Simulation summary

According to mTASK, 1T-molybdenum(IV) telluride (space group P3̄m1, trigonal) has a DOS within ~0.2 eV of E_F of 0.305 states/eV per atom and an average Fermi velocity of 3.432 10⁵ m/s.
According to HISS, Sc₃As₂ (space group R3̄m, rhombohedral) has a DOS within ~0.2 eV of E_F of 0.556 states/eV per atom.
At the vdW-DF level, MgScIrCu (space group F4̄3m, cubic) shows a DOS within ~0.2 eV of E_F of 0.578 states/eV per atom and an average Fermi velocity of 4.667 10⁵ m/s.
According to DFT-PBEsol, W2Co3Al (space group Cmmm) (-3.6% biaxial strain in the (001) plane, other dimensions held) has a DOS within ~0.2 eV of E_F of 0.778 states/eV per atom, a strain-induced change in total energy of 65.86 meV/atom and a mean in-plane stress σ_∥ (positive = tensile) of -25.93 GPa.
According to r2SCAN+SOC, Sr₂Au (space group Pnnm, orthorhombic) (+2.4% isotropic strain within the (010) plane) has a DOS within ~0.2 eV of E_F of 0.595 states/eV per atom, a strain-induced change in total energy of 3.766 meV/atom and a mean in-plane stress σ_∥ (positive = tensile) of 0.560 GPa.
At the DFT-PBEsol level, SrCu₂Sn₂ (space group C2/m, monoclinic) (uniaxial [001] strain of -1%) shows a DOS within ~0.2 eV of E_F of 0.408 states/eV per atom, a strain-induced change in total energy of 0.602 meV/atom and a uniaxial stress σ (positive in tension) of -0.854 GPa.
According to BLYP, SrPtAl (space group P6̄2m, hexagonal) (with the lattice vectors of CaPtAl) has a DOS within ~0.2 eV of E_F of 0.496 states/eV per atom.
According to DFT (r2SCAN), Hf₂W₂CN₂ (space group Imm2, orthorhombic) has a DOS within ~0.2 eV of E_F of 0.439 states/eV per atom.
At the HISS level, Cu3Au-type HfIr₃ shows a DOS within ~0.2 eV of E_F of 0.411 states/eV per atom and an average Fermi velocity of 6.656 10⁵ m/s.
At the DFT (LDA) level, Pd₂InTi (space group P4/mmm, tetragonal) shows a DOS within ~0.2 eV of E_F of 0.614 states/eV per atom and an average Fermi velocity of 3.294 10⁵ m/s.
According to SCAN, Ti3Au (space group P4/mmm) (+2% biaxial strain in the (001) plane, other dimensions held) has a DOS within ~0.2 eV of E_F of 1.023 states/eV per atom and an average Fermi velocity of 2.035 10⁵ m/s.
At the DFT-PBEsol level, B3Al2N3P2 (space group R3m) shows a DOS within ~0.2 eV of E_F of 0.115 states/eV per atom.
At the DFT (r2SCAN) level, Sn3Ge6Si (space group R3m) shows a DOS within ~0.2 eV of E_F of 0.032 states/eV per atom.
According to hybrid DFT (HSE06), BaYAu₂ (space group P4/mmm, tetragonal) (with the lattice vectors of BaCaAu₂) (remark: doubtful) has a DOS within ~0.2 eV of E_F of 0.747 states/eV per atom and an average Fermi velocity of 5.028 10⁵ m/s.
At the hybrid DFT (HSE06) level, hexagonal magnesium diboride shows a DOS within ~0.2 eV of E_F of 0.178 states/eV per atom and an average Fermi velocity of 10.40 10⁵ m/s.
At the DFT (r2SCAN) level, ZrPd₃ (space group Pm3̄m, cubic) shows a DOS within ~0.2 eV of E_F of 0.415 states/eV per atom, an average Fermi velocity of 2.568 10⁵ m/s, an unscreened plasma energy averaged over polarisation directions of 2.616 eV and a ⟨ρλ⟩ (orientational average) of 38.91 10⁻¹⁶ Ω m².
According to DFT-PBEsol, NbPt₃ (space group P4/mmm, tetragonal) (with the lattice vectors of MoPt₃) has a DOS within ~0.2 eV of E_F of 0.722 states/eV per atom and an average Fermi velocity of 6.079 10⁵ m/s.
According to hybrid DFT (HSE06), Mo₄Ag (space group I4/m, tetragonal) has a DOS within ~0.2 eV of E_F of 0.754 states/eV per atom.
According to r2SCAN-L, TiRuRhMg (space group F4̄3m, cubic) (with the lattice vectors of TiRuRhIn) has a DOS within ~0.2 eV of E_F of 0.661 states/eV per atom and an average Fermi velocity of 4.621 10⁵ m/s.
According to MS1, VP4 (space group C2/c) (-2.4% biaxial strain in the (100) plane) has a DOS within ~0.2 eV of E_F of 0.429 states/eV per atom.
At the DFT (r2SCAN) level, ScIn2Te2S2 (space group Cm) shows a DOS within ~0.2 eV of E_F of 0.343 states/eV per atom.
At the hybrid DFT (HSE06) level, Ta₄Cr (space group R3̄m, rhombohedral) shows a DOS within ~0.2 eV of E_F of 0.841 states/eV per atom.
According to hybrid DFT (HSE06), ZrAgGa2 (space group P4/mmm) (at 4.5 GPa) has a DOS within ~0.2 eV of E_F of 0.267 states/eV per atom and an average Fermi velocity of 8.016 10⁵ m/s.
According to hybrid DFT (HSE06), Ti₃Si (space group I4/mmm, tetragonal) (with the lattice vectors of Ti₃Ge) has a DOS within ~0.2 eV of E_F of 0.601 states/eV per atom and an average Fermi velocity of 3.567 10⁵ m/s.